LDA gives Pd7In [Fm-3m] a volume of 14.7 Å³/atom.
rigid-ion Morse (force field) gives Sr4Ti3O10 [I4/mmm] (-0.5% biaxial strain in the (001) plane) an energy relative to the unstrained cell of 0.448 meV/atom and a mean in-plane stress, positive in tension of -1.141 GPa.
Stillinger-Weber (force field) predicts that Hg3SSe2 [I-4m2] (at the lattice parameters of Cd3SSe2) (remark: without LO-TO splitting) has a highest zone-center phonon frequency of 341 cm-1.
rMS-RPBEl gives RhAl3 [Cmcm] a volume of 14.7 Å³/atom.
r2SCAN+rVV10 predicts that RuPdO4 [Cmmm] has a density of states within about 0.4 eV of the Fermi level of 0.568 states/eV per atom.
PBEsol predicts that Sc5Nb2O12 [C2/m] has an elastic Debye temperature of 443.7 K.
HSEsol predicts that Mg2Mn2S3Te [Pm] (remark: doubtful) has a mean electron effective mass of 0.45 m_e.
PBEsol predicts that Ag2HgSiS4 [I-42m] (remark: doubtful: two programs disagree under PBEsol) has a lattice thermal conductivity along the c axis at 300 K of 0.565 W/(m K).
PBEsol+D3(BJ) gives Cs2GaF5 [P4/mmm] a volume of 20.5 Å³/atom.
PET-OMAD-S+D3(BJ) (machine-learned potential) gives chalcopyrite CdSnAs2 ([110] axis strained uniaxially by +3%) a lowest optical phonon at the zone centre (negative if imaginary) of 38.66 cm⁻¹.
HSE06 gives Ga3AlAs2Sb2 [Pmm2] a calculated smallest direct gap of 0.809 eV, a hole mass (harmonic mean over directions) of 0.126 m_e, a shear modulus (Hill average) of 39.47 GPa, a Young's modulus (Hill average) of 97.76 GPa, a Poisson's ratio (Hill average) of 0.238 and a Vickers hardness (empirical estimate) of 5.960 GPa.
MACE-MPA-0 (machine-learned potential) gives Mn2CuMoO6 [R3] a lowest optical phonon at the zone centre (negative if imaginary) of 99.53 cm⁻¹.
PET-MAD-S 1.6+D3(BJ) (machine-learned potential) predicts that ordered Sn0.5Ge0.5 [Imm2] (+3.38% shear deformation between [010] and [100]) has an energy relative to the unstrained cell of 2.171 meV/atom and a shear stress of 0.766 GPa.
HSE06 gives Rb2AcYTe4 [P2/m] a calculated smallest direct gap of 2.296 eV.
r2SCAN gives SrLi2SiTe4 [I-42m] (+0.8% biaxial strain in the (001) plane) an energy relative to the unstrained cell of 0.562 meV/atom and a mean in-plane stress, positive in tension of 0.372 GPa.
MS-B86bl predicts that YScSe2 [R-3m] has a formation energy of -1.67 eV/atom.